First-principles data

Within RPBE on r2SCAN geometries, an added Ir atom in a-W$_4$N (seeded in the largest open-volume sites and relaxed, site-averaged) (remark: the same calculation in r2SCAN missed its lab check; a learned potential made the glass; single hops understate the barrier to diffusion) is found to have a min E$_m$ (single hop) of 1.83 eV and a transition-state solution energy for the easiest hop, relative to bulk iridium of 1.90 eV.
the first intermediate in the aqueous cleavage of the Ge-H bond of GeH(SiH3)F-H (a cluster model of SiGe) by OH⁻ (3 further explicit waters, etchant at 1 mol/L, associative path; at this point: adduct) was studied in ωB97M-V/SMD//B3LYP-D4, where its WBI of the Ge–H bond to the leaving group equals 0.93, its intrinsic atomic orbital (IAO) charge on the Ge center equals 0.66 e, its IAO charge on the leaving H equals -0.12 e and its Ge-O Wiberg bond order (new bond) equals 0.54.
Within r²SCAN, a Ge dangling bond (backed by two Ge and one O) near the interface of Al2O3 on Ge(001) (0.9 Å into the Ge from interface 1, the upper (001) face of Ge against Al2O3, total charge +1, reaction: Ge-H + H on an anion → bare Ge + H2) (remark: one path at one site in one model; only H's modes are counted; not checked against measurements) is found to have a zero-point energy of the transition state minus that of the reactant state, with hydrogen of -0.147 eV, a forward-barrier shift from zero-point motion with deuterium of -0.104 eV, a zero-point vibrational energy correction to the reverse activation barrier, ordinary hydrogen (¹H) of 0.013 eV, a ZPE(transition state) − ZPE(final state) for deuterium of 0.009 eV, a zero-point energy contribution to ΔE of reaction, with hydrogen of -0.160 eV and a ZPE correction to the reaction energy (D) of -0.113 eV.
the reaction TiCpCl3* + SiI3* → TiCpCl2* + SiClI3* on Si-terminated TiSi(210) (axes b < c < a) was studied in optB88-vdW//rev-vdW-DF2 (remark: this method puts whole depositions too far uphill; an adsorbate has partly split), where its ΔE$_r$ (each adsorbed species calculated separately) equals 0.21 eV.
Within ωB97M-V//ωB97X-D3(BJ), the gas-phase dissociative ionization e⁻ + W(CO)5(PH3) → W(CO)4(PH3) + CO⁺ + 2 e⁻ (remark: not checked against measurements) is found to have a 0 K thermochemical limit for the reaction of 16.12 eV.
the pre-reactive complex in the gas-phase insertion reaction of MoF$_5$ with SiCl$_2$ to give Mo(SiCl$_2$F)F$_4$ (S = 1/2) was studied in ωB97X-D3(BJ), where its r(Mo–F) of the scissile bond equals 2.14 Å, its molybdenum-fluorine bond order from Mayer analysis for the bond that the reaction breaks equals 0.31, its Mo–Si distance (bond formed in the reaction) equals 3.28 Å, its Mo-Si Mayer bond order (bond formed by the reaction) equals 0.04, its Si–F distance (bond formed in the reaction) equals 1.78 Å and its Si-F Mayer bond order (bond formed by the reaction) equals 0.65.
an isolated neutral Ni–Y atom pair (spin treatment: unrestricted, state: lowest found) was studied in scalar-relativistic r2SCAN, where its ⟨S²⟩(R = 2 Å) equals 0.77.
Sn adatom on free-standing 1L 1H-WS$_2$ with one top-face S atom exchanged for O (adatom arriving from the upper side, at its relaxed position) was studied in r2SCAN+rVV10 (remark: this method missed its lab check), where its h above the central plane of the sheet equals 3.40 Å.
The coherent (111) twin boundary in Pt (Fm$\bar{3}$m, No. 225) (2% in-plane biaxial compression) was studied in r²SCAN (remark: not checked against measurements), where its fault energy per unit area equals 116 mJ/m².
Within RPBE//rev-vdW-DF2, the reaction H2O* + O* → 2 OH* on Ru(0001) precovered with 9.8 CO per nm² (surface cell area 1.02 nm²) is found to have an activation energy relative to the separately adsorbed reactants of 0.67 eV, a reverse barrier height, E$_b$,rev, from products at infinite separation on the surface of 0.43 eV and a transition-state energy relative to that on the clean surface, both referenced to the gas phase of 0.61 eV.
Within r²SCAN, a Ga–vacancy defect pair ($\mathrm{Ga_{Al}}$–$\mathrm{V_{N}}$) in 2H-AlN (charge +1, atom: Ga with 3 N at 1.96 to 1.97 Å, part of the defect) (remark: the vacancy's electrons may be shared out unevenly) is found to have a ground-state Bader charge of Ga of 0.74 e.
(Ga, Ta):ZrO$_2$, antipolar orthorhombic Pbca, Ga/(all cations) = 12.5%, Ta/(all cations) = 12.5% (zero stress, one Zr$_{24}$Ga$_4$Ta$_4$O$_{64}$ special quasirandom structure (SQS)) was studied in LDA (remark: not checked against measurements), where its relative energy with respect to the ferroelectric Pca2_1 phase equals 10.2 meV per formula unit.
Al_Ru at the 35.4° Σ27 (1 $\bar{4}$ 1)/($\bar{1}$1 $\bar{4}$ 5) asymmetric GB in RuAl (CsCl structure) (1.77 antisite defects per nm², lowest-energy structure found) was studied in PBEsol + Landauer transport (remark: the same calculation in r2SCAN missed its lab check on pure metals' clean boundaries), where its specific resistance equals 1.52 fΩ m², its mean probability of electron backscattering into the (1 $\bar{4}$ 1) grain for incidence from that grain equals 66.5 %, its mean probability of electron backscattering into the ($\bar{1}$1 $\bar{4}$ 5) grain for incidence from that grain equals 67.5 % and its specific Landauer conductance (per unit area) equals 0.4416 ×10¹⁵ S/m².
Within transition-state theory on rev-vdW-DF2//r2SCAN+rVV10, the reaction HfCp(NMe2)3 → C11H22HfN3* + H* (by C-H scission; HfCp(NMe2)3 = (cyclopentadienyl)tris(dimethylamido)hafnium) at a full inhibitor layer of C6H6 (bound by C6H6 → C6H5* + ½ H2; 2.7 per nm²), less one molecule per cell, on clean tungsten (110) surface (at a gas pressure of 10 Pa, in a 1.48 nm² simulation cell) (remark: not checked against measurements; with estimated vibrations) is found to have an E$_a$(from adsorbed state, 250 °C) in the Arrhenius rate law of 1.27 eV, a log10 of the forward rate constant from the adsorbed state (s⁻¹) at 250 °C of 0.9, a log10 of the reverse rate constant in s⁻¹ at 250 °C of 2.0 and a log10 of the reaction probability at 250 °C of -5.2.
Within HSE06 on r2SCAN geometries, an O atom (bonded to 2 In, 1 Ga and 1 Zn; 2.94 Å from the defect) at interstitial H (charge -1; as a hydroxyl; nearest metals Zn at 2.4 Å, Zn at 2.6 Å, In at 2.8 Å, In at 2.8 Å and In at 2.9 Å) in amorphous-phase InGaZnO$_4$ (remark: such values missed their lab check; a learned potential made the glass; it may ionize in a larger cell; metals trap two of the electrons, and in HSE06 such forms are almost never as stable as charge +1) is found to have a ¹⁷O quadrupolar coupling constant C_Q of 1.88 MHz.
Within r2SCAN-D4//ωB97X-D3(BJ), O⁻ production by DEA to gas-phase TaO$_2$Br with TaOBr as the neutral fragment (remark: not checked against measurements; a ground state's spin is unsure) is found to have a 0 K thermochemical limit for the reaction of 5.56 eV.
Within a collision-limit estimate on ωB97M-V//PBE0-D3(BJ), the gas-phase reaction WCl5(NH2) → WCl4(NH2) + Cl (remark: not checked against measurements) is found to have a common logarithm of an upper bound on the high-pressure-limit rate constant in s⁻¹ at 200 °C of -1.2, a common logarithm of an upper bound on the high-pressure-limit rate constant in s⁻¹ at 300 °C of 2.0 and a common logarithm of an upper bound on the high-pressure-limit rate constant in s⁻¹ at 400 °C of 4.2.
An In atom (neighbours O at 2.03, 2.08, 2.13 and 2.14 Å; nearest metal Zn at 2.94 Å; 2.15 Å from the defect) at an O vacancy (charge +2; the missing O was bonded to 4 In; nearest metals In at 2.1 Å, In at 2.2 Å, In at 2.4 Å, In at 2.8 Å and Zn at 3.0 Å) in amorphous In-Zn oxide (In:Zn = 1:2) was studied in LAK on r2SCAN geometries (remark: such values missed their lab check, which had only other elements; a learned potential made the glass; includes a lasting rearrangement of the glass; the sign means little, as η is near 1), where its ¹¹⁵In nuclear quadrupole coupling constant (C_Q) equals -192 MHz and its EFG tensor asymmetry equals 0.90.
the reaction O2* → 2 O* on Rh(211) precovered with 16.9 O per nm² (1.07 nm² cell) was studied in optB88-vdW//rev-vdW-DF2 (remark: not checked against measurements; the surface itself rearranges; the layer rearranges into a higher form than its reference, and a lower one may exist; an adsorbed state may be short-lived; the layer has a lower arrangement that the search missed; may include a further rebuilding of the surface; the layer is metastable; the products may have a lower form, or attract), where its ΔE$_r$ (each adsorbed species calculated separately) equals -0.34 eV.
Within PBEsol on rescaled r2SCAN geometries, an isolated [001] wire in vacuum, 0.95 nm in diameter, of TiAl (P4/mmm, No. 123) (indices of the four-atom cell, 18 atoms per repeat, as Al9Ti9) is found to have a highest atom-resolved magnetic moment of 0.92 μB, a minimum local magnetic moment (negative if antiparallel to the largest) of -0.12 μB and a signed sum of atomic magnetic moments in the 18-atom cell of 3.17 μB.
Within transition-state theory on HSE06-D3(BJ)//r2SCAN+rVV10, the reaction C2H5S* → C2H4 + S* + H* at a full inhibitor layer of ethanethiol (bound by EtSH + OH* → C2H5S* + H2O; 4.5 per nm²) on a-Al$_2$O$_3$ with an OH site density of 7.2 sites/nm² (1.11 nm² supercell) (remark: r2SCAN+rVV10 missed its lab check on layers' densities and losses; one patch of a glass that a learned potential made; the slab has a lower form; with estimated vibrations) is found to have a log10 of the net rate per site in s⁻¹ at 150 °C, for this reaction in the absence of competing ones of -15.2, a log10 of the net rate per site in s⁻¹ at 250 °C, for this reaction in the absence of competing ones of -9.7, a log10 of the net rate per site in s⁻¹ at 350 °C, for this reaction in the absence of competing ones of -6.0 and a log10 of the net rate per site in s⁻¹ at 450 °C, for this reaction in the absence of competing ones of -3.3.
A15 Nb$_3$Bi (r2SCAN-optimized geometry) was studied in HSE, where its mean Fermi velocity v$_F$ equals 3.81 ×10⁵ m/s.
An O atom (neighbours Ga at 1.81 Å (which has 3 O), Ga at 1.90 Å (4 O), Zn at 2.09 Å (4 O); 2.7 Å from the defect) at an O vacancy (charge +2; the missing O was bonded to 2 Ga and 1 Zn; nearest metals Ga at 2.3 Å, Zn at 2.7 Å, Ga at 3.2 Å, Ga at 3.4 Å and Zn at 3.5 Å) in amorphous In-Ga-Zn-O (In:Ga:Zn = 1:3:2) was studied in r²SCAN (remark: such values missed their lab check; a learned potential made the glass), where its ¹⁷O quadrupolar coupling constant C_Q equals 4.40 MHz and its EFG tensor asymmetry equals 0.63.
H scission step SiHOC(CH$_3$)(CHC(CH$_3$)(O))* → SiOC(CH$_3$)(CHC(CH$_3$)(O))* + H* on the (321) facet of Mo was studied in RPBE//rev-vdW-DF2 (remark: not checked against measurements), where its ΔE$_r$ (each adsorbed species calculated separately) equals -0.58 eV.
the reaction Al(CH2CHCH2)I2* → AlI2* + CH2CHCH2* on Al/Rh-terminated RhAl(110) was studied in harmonic transition-state theory on r2SCAN+rVV10//rev-vdW-DF2 (remark: the same calculation in rev-vdW-DF2 missed its lab check on barriers), where its log10 of the forward rate constant in s⁻¹ at 200 °C equals -0.7, its log10 of the forward rate constant in s⁻¹ at 300 °C equals 1.8, its log10 of the forward rate constant in s⁻¹ at 400 °C equals 3.5 and its log10 of the reactive sticking coefficient at 300 °C equals 0.0.
Within HISS, an N dangling bond (backed by two Si) with added H near the interface of SiO2 on Si3N4 (6.6 angstroms inside the Si$_3$N$_4$ (amorphous) from interface 2) (remark: one site in one model; a lower structure may be missing; not checked against measurements) is found to have a reaction energy of passivation with H$_2$ as the atomic reservoir, E$_F$ at midgap of amorphous Si$_3$N$_4$ (negative if exothermic) of -1.95 eV.
a T-phase (P42/nmc) HfO$_2$ (101) film with 6 layers of metal ions and vacuum on both sides (indexed on a 3.6 × 3.6 × 5.2 Å cell, bare, doped with 2 N for O and 1 O vacancy per 45 Å² cell, dopants in the middle layers) was studied in PBEsol on r2SCAN+rVV10 geometries (remark: not checked against measurements; the doped film is only metastable), where its N solution energy E$_{sol}$ (NH$_3$ as source, H$_2$O as by-product) equals 2.666 eV per N and its unsigned change in vacuum-level step relative to the undoped film equals 0.31 eV.
Within transition-state theory on PBEsol with r2SCAN+rVV10's prefactor, a single O adatom on Al(111) (remark: the same calculation in r2SCAN+rVV10 missed its lab check on barriers) is found to have a surface-diffusion hop rate per path, lowest-barrier direction, 25 °C of 0.32 s⁻¹, a surface-diffusion hop rate per path, lowest-barrier direction, 100 °C of 160 s⁻¹, a surface-diffusion hop rate per path, lowest-barrier direction, 250 °C of 200000 s⁻¹ and a surface-diffusion hop rate per path, lowest-barrier direction, 400 °C of 1e+07 s⁻¹.
AA-stacked bilayer WSe$_2$ (parallel, AbA AbA) (in-plane lattice strained +2% along both axes, site letters run upward, cations lowercase and anions uppercase) was studied in optB86b-vdW (remark: not checked against measurements; sensitive to the choice of valence shells), where its energy difference ΔE with respect to the AbA BcB stacking order equals 77.25 meV per unit cell and its interlayer distance between facing atomic planes equals 3.802 Å.
the formation of the SiFCl$_2$⁺/F⁻ ion pair in electron collisions with free SiF$_2$Cl$_2$ molecules was studied in r2SCAN-D4//ωB97X-D3(BJ) (remark: not checked against measurements), where its 0 K thermochemical limit for the reaction equals 11.58 eV.
A surface Ir atom (bonded to O and 9 Ir, and to S of the adsorbate; 1.1 Å below the adsorbate-free surface's top heavy atom; one of 3 alike) beside reacted COS (split into CO (on Ir) and S (on Ir)) on Ir(111), with a quarter layer of O in fcc hollows (2×2) (coverage 0.98 per nm²) was studied in r2SCAN on r2SCAN+rVV10 geometries (remark: other products may be lower), where its ground-state Bader charge of Ir equals 0.28 e, its Bader atomic charge q(Ir) in the core-hole final state, hole charge counted equals 0.12 e and its initial-state Ir 4f7/2 CLS range over like atoms (max − min) equals 0.08 eV.
gaseous CrO2(NH2)2 (name: diamidodioxochromium) was studied in ωB97M-V without VV10//ωB97X-D3(BJ) (remark: not checked against measurements; a structure keeps a stray imaginary mode), where its average static electronic dipole polarizability equals 9.16 Å3.